r²SCAN+rVV10 run on monoclinic Sc2GeHfO7(010) [Cm], film thickness 13.2 Å (remark: doubtful: it includes the strain energy of another functional's geometry) finished: E_surf = 1.46 J m-2
LDA+U run on zinc-blende ZnSe(110), film thickness 8.1 Å (remark: doubtful: it includes the strain energy of another functional's geometry) finished: E_surf = 0.53 J m-2 [lab value: surface energy 0.6 J/m² ((110) face, fracture energy, fracture experiments)]
GGA-PBEsol run on trigonal In2GaTe2Se [P3m1], Si(Ga) defect, substituted fraction x = 1/4 finished: substitution energy = 0.91 eV
DFT-LDA run on trigonal Cd2ZnSTe2 [P3m1] (remark: doubtful: it includes the strain energy of another functional's geometry) finished: formation enthalpy = -0.43 eV per atom